Compound; Symmetry; System; Theory; Remark; Electron affinity [eV]; experiment
ordered Ga0.875Al0.125Sb; F-43m; (1 1 0) surface, Ga3AlSb4-terminated, with Ga4Sb4 beneath, from the bulk band edges; HSE; -; 3.91; -
Fe1 O8 P2 Sn1; P2_1/m; (0 0 1) surface, O-terminated, with P beneath, from the bulk band edges; r2SCAN+U; -; 6.74; -
Bi2 Ge2 S5; P-3m1; (0001) surface, S-terminated, with Bi beneath, from the bulk band edges; HSE; -; 4.94; -
orthorhombic BiCrO3; -; (0 1 0) surface, terminated by a half layer of BiO, with O beneath, from the bulk band edges; r2SCAN+U; -; 2.00; -
Nb2 O6 Sn1; C2/c; (0 0 1) surface, O-terminated, with O and O beneath, from the bulk band edges; r²SCAN; -; 4.61; -
TlNO3-III; Pnma; (100) surface, ending in O over O and NO2, from the bulk band edges; r²SCAN; -; 3.43; -
BeB12C2; R-3m; (10-14) surface, ending in Be over 3 B, from the bulk band edges; r²SCAN; -; 5.03; -
skutterudite Co2Ge3S3; R-3; (01-12) surface, ending in half a plane of S over Ge, from the bulk band edges; r²SCAN; -; 3.97; -
Gd1 K1 S2; R-3m; (10-11) surface, terminated by a half layer of K, with S beneath, from the bulk band edges; r2SCAN+rVV10; -; 2.12; -
BaCaCrF7; P2/c; (001) surface, ending in 3 F over Ba, from the bulk band edges; r2SCAN+U; -; 1.95; -
Ca1 Mg3 N4 Si1; I4_1/a; (1 0 1) surface, Mg-terminated, with Mg (out of MgN), MgN, N (out of MgN) and CaMg beneath, from the bulk band edges; r²SCAN; -; 0.30; -
Fe1 O6 Sr3 Y1; R-3c; (11-20) surface, terminated by 2 Sr, with 2 O beneath, from the bulk band edges; HSE; -; 0.71; -
Ba2 S4 V1; P2_1/m; (0 0 1) surface, Ba-terminated, with S beneath, from the bulk band edges; HSE; -; 2.84; -
Cu1 Gd2 O4; Cmce; (1 1 1) surface, terminated by 2 O, with 2 Gd beneath, from the bulk band edges; r²SCAN; -; 4.43; -
Bi2 Ca4 O1; I4/mmm; (1 0 7) surface, terminated by a half layer of CaBi2, with Ca beneath, from the bulk band edges; r2SCAN+rVV10; -; 2.48; -
Ca1 Cd2 P2; P-3m1; (10-10) surface, terminated by a half layer of Ca, with CdP beneath, from the bulk band edges; r²SCAN; -; 1.95; -
TaNS; R-3m; (0001) surface, ending in S over Ta, from the bulk band edges; HSE; -; 5.41; -
Al4 O15 Sc2 Sr6; C2; (1 0 0) surface, O-terminated, with O and SrScO beneath, from the bulk band edges; r²SCAN; -; 1.49; -
K2Nd(NO3)5·2H2O; Fdd2; (1 1 0) surface, terminated by O (out of O3H), with O, NO (out of NO2), a half layer of N, O (out of NO2), OH, O2H, K, NO2, O2H (out of O3H) and O2H beneath, from the bulk band edges; HSE; 4f levels left out; 3.07; -
Ca4 Hf4 O11; Pm; (0 1 0) surface, terminated by a half layer of Ca2O, with 2 O beneath, from the bulk band edges; r²SCAN; -; 2.25; -
Ca1 O6 Sr5; C2/m; (1 3 1) surface, Ca1 O6 Sr5-terminated, with Ca1 O6 Sr5 beneath, from the bulk band edges; HSE; -; -0.21; -
Ca6 Hf1 O8; Fm-3m; (2 1 0) surface, O-terminated, with 2 Ca (out of Ca2HfO2) and O beneath, from the bulk band edges; r²SCAN; -; 0.08; -
Ba2 In1 La1 Se4; P2/m; (0 0 1) surface, terminated by a half layer of BaIn, with 2 Se beneath, from the bulk band edges; HSE; -; 2.17; -
Bi1 Si1 Te3; P-31m; (10-13) surface, Te-terminated, with Te, a half layer of Si2Te2, Bi, Te and Te beneath, from the bulk band edges; r2SCAN+rVV10; -; 4.10; -
Ba(NO3)Cl; Pnma; (100) surface, ending in O over half a plane of N, 2 O, Cl and Ba, from the bulk band edges; HSE; -; 4.21; -
C10H18O4Sn2; P-1; (01-1) surface, ending in H over 2 H (out of 3 H), C, half a plane of H, Sn, HC, H (out of 3 H), C, H, 2 H and H, from the bulk band edges; r2SCAN+rVV10; -; 1.30; -
skutterudite IrAs3; -; (1 1 0) surface, As-terminated, with 2 As beneath, from the bulk band edges; HSE; -; 3.86; -
Ba1 Ca2 Se3; P-3m1; (10-11) surface, terminated by a half layer of Se, with Ca, Se and Ba beneath, from the bulk band edges; r2SCAN+rVV10; -; 2.87; -
F6 Mg1 Sn1 Zn1; P312; (10-10) surface, terminated by a half layer of SnF2, with Mg beneath, from the bulk band edges; r²SCAN; -; 2.24; -
As1 In1 Se3; Cmc2_1; (1 5 0) surface, Se-terminated, with AsSe beneath, from the bulk band edges; r2SCAN+rVV10; -; 4.56; -
I1 Tl1; Cmcm; (0 0 1) surface, terminated by a half layer of I1 Tl1, with I1 Tl1 beneath, from the bulk band edges; HSE; -; 3.17; I1 Tl1 (Cmcm): electron affinity = 3 eV (p-type)
Mo1 O6 Y2; P4_2/mnm; (0 0 1) surface, Y-terminated, with 2 O beneath, from the bulk band edges; HSE; -; 1.52; -